## BiGa₄AlN₆ (P3m1)
PET-MAD-S 1.6 (machine-learned potential) results
average volume per atom: 12.5 Å3/atom

## In₂AlAs₃ (P3m1)
PBE+D3(BJ) results
average volume per atom: 26.8 Å3/atom

## Nb2SSe3 (P-3m1)
GFN1-xTB (tight binding) results
average volume per atom: 17.4 Å3/atom

## GaScAl₂O₆ (R3), +0.8% equibiaxial strain in (112̄0)
MACE-MPA-0 (machine-learned potential) results
average volume per atom: 9.9 Å3/atom